{"formula": "I2O2Sr2Zn", "sg": "#12", "xc": "DFT (PBEsol)", "remark": "doubtful", "hole mass (harmonic mean over directions) [m_e]": 0.765}
{"formula": "AsPRb2Se6", "sg": "#44", "xc": "DFT (r2SCAN)", "remark": "doubtful", "hole mass (harmonic mean over directions) [m_e]": 0.830}
{"formula": "CsYSTe", "sg": "R3m", "xc": "DFT (r2SCAN)", "hole mass (harmonic mean over directions) [m_e]": 0.456}
{"formula": "Fr2I6KY", "sg": "#225", "xc": "DFT (r2SCAN)", "remark": "doubtful", "hole mass (harmonic mean over directions) [m_e]": 1.311}
{"formula": "NaAgGa2Te4", "sg": "I-4", "xc": "DFT (PBEsol)", "hole mass (harmonic mean over directions) [m_e]": 0.220, "shear modulus (Hill average) [GPa]": 8.09, "Young's modulus (Hill average) [GPa]": 22.60, "highest zone-centre vibration of the computed cell [cm⁻¹]": 204.4, "Poisson's ratio (Hill average)": 0.397, "longitudinal speed of sound in a polycrystal [km/s]": 3.039}
{"formula": "stannite-type copper zinc silicon sulfide", "xc": "DFT-LDA", "hole mass (harmonic mean over directions) [m_e]": 0.490}
{"formula": "BiBr4S4Sb3", "sg": "#1", "xc": "DFT-LDA", "remark": "doubtful", "hole mass (harmonic mean over directions) [m_e]": 0.961}
{"formula": "MgCd2ZnSe4", "sg": "Pmm2", "xc": "DFT (r2SCAN)", "hole mass (harmonic mean over directions) [m_e]": 0.332}
{"formula": "Ge2O8SiSn", "sg": "#81", "xc": "DFT (r2SCAN)", "remark": "doubtful", "hole mass (harmonic mean over directions) [m_e]": 4.544}
{"formula": "barium aluminum tantalate", "sg": "#225", "xc": "DFT (r2SCAN)", "remark": "doubtful", "hole mass (harmonic mean over directions) [m_e]": 1.215}
{"formula": "HLiSZn", "sg": "#166", "xc": "r2SCAN+D3(BJ)-ATM+SOC", "hole mass (harmonic mean over directions) [m_e]": 0.618}
{"formula": "MgS2Te2Zn3", "sg": "#5", "xc": "PBEsol+D3(BJ)+U", "hole mass (harmonic mean over directions) [m_e]": 0.384}